DFT results

Cs2Ni3Se4 (Fmmm)
functional: r2SCAN
density: 5.14 g/cm³
energy above competing phases: -61 meV/atom
cohesive energy: 3.61 eV/atom

NaIn$_{3}$Bi (Cm, monoclinic)
functional: r2SCAN+rVV10
density: 7.13 g/cm³
cohesive energy: 2.43 eV/atom
states at Fermi level: 0.401 per eV per atom

CaTaB$_{4}$ (P6/mmm, hexagonal)
functional: PBEsol
density: 7.18 g/cm³
states at Fermi level: 0.30 per eV per atom

CsAsCl$_{6}$ (P1, triclinic)
functional: r2SCAN+rVV10
density: 2.98 g/cm³
energy above competing phases: 59 meV/atom
cohesive energy: 2.57 eV/atom

Y$_{2}$ScB$_{2}$N$_{3}$ (Cmmm, orthorhombic)
functional: r2SCAN
density: 5.07 g/cm³
cohesive energy: 6.46 eV/atom
states at Fermi level: 0.152 per eV per atom

Y2Mg2Ru (I4/mmm)
functional: r2SCAN+rVV10
density: 4.60 g/cm³
energy above competing phases: -8 meV/atom
cohesive energy: 4.04 eV/atom
states at Fermi level: 0.47 per eV per atom

KCu$_{2}$As (P4/nmm, tetragonal)
functional: r2SCAN
density: 4.27 g/cm³
energy above competing phases: 43 meV/atom

RbLiTe (P4/nmm, tetragonal)
functional: r2SCAN
density: 3.74 g/cm³
energy above competing phases: -54 meV/atom
cohesive energy: 2.79 eV/atom

Lu$_{3}$GaO$_{6}$ (Cmc2$_{1}$, orthorhombic)
functional: r2SCAN
density: 9.17 g/cm³
energy above competing phases: 15 meV/atom
cohesive energy: 6.70 eV/atom

Li$_{6}$Zr$_{2}$Pt$_{4}$Cd$_{3}$ (I4/mmm, tetragonal)
functional: PBEsol
density: 9.07 g/cm³
states at Fermi level: 0.44 per eV per atom

CsAuCl$_{3}$ (I4/mcm, tetragonal)
functional: rev-vdW-DF2
density: 4.96 g/cm³
energy above competing phases: 6 meV/atom
states at Fermi level: 0.06 per eV per atom

ZrO2 (P21/m)
functional: r2SCAN
density: 5.77 g/cm³
cohesive energy: 7.51 eV/atom
experimental value: ZrO2 (phase not stated): density 6000 kg/m³ (engineering ceramic), cohesive energy 7.573 eV per atom (heats of formation)

Ti$_{3}$O (P6$_{3}$22, hexagonal)
functional: r2SCAN
density: 4.87 g/cm³
energy above competing phases: -11 meV/atom
states at Fermi level: 0.82 per eV per atom

LuFe$_{2}$Si$_{2}$ (I4/mmm, tetragonal)
functional: PBEsol
density: 8.13 g/cm³
states at Fermi level: 0.87 per eV per atom

TlAuO2 (I-42d)
functional: PBEsol
density: 11.85 g/cm³
states at Fermi level: 0.32 per eV per atom

Li5MgSn2 (I-42d)
functional: r2SCAN
density: 3.31 g/cm³
energy above competing phases: 0 meV/atom
cohesive energy: 2.44 eV/atom
states at Fermi level: 0.28 per eV per atom

hafnon (HfSiO$_{4}$)
functional: r2SCAN
density: 6.95 g/cm³
energy above competing phases: -40 meV/atom
cohesive energy: 7.18 eV/atom
experimental value: density 6.97 g/cm³ (hafnon, calculated from X-ray cell, synthetic)

ZrPdSi (Pnma)
functional: r2SCAN
density: 7.61 g/cm³
energy above competing phases: -110 meV/atom
cohesive energy: 5.86 eV/atom
states at Fermi level: 0.07 per eV per atom

Tl$_{4}$Al$_{3}$Ge$_{3}$O$_{12}$Br (P-43n, cubic)
functional: r2SCAN
density: 5.16 g/cm³
energy above competing phases: 26 meV/atom
cohesive energy: 4.90 eV/atom

FeAuSe$_{2}$ (I-42d, tetragonal)
functional: r2SCAN+rVV10
density: 7.37 g/cm³
cohesive energy: 3.68 eV/atom

ICl2F (P6122)
functional: rev-vdW-DF2
density: 3.27 g/cm³
energy above competing phases: 63 meV/atom

Al$_{15}$AsO$_{24}$ (R3, rhombohedral)
functional: r2SCAN
density: 4.11 g/cm³
energy above competing phases: 74 meV/atom
cohesive energy: 6.23 eV/atom

LiPF6 (R-3)
functional: r2SCAN+rVV10
density: 2.43 g/cm³
cohesive energy: 4.27 eV/atom

RbIn$_{4}$Br$_{5}$ (P4/mmm, tetragonal)
functional: r2SCAN
density: 4.89 g/cm³
energy above competing phases: 59 meV/atom
cohesive energy: 2.66 eV/atom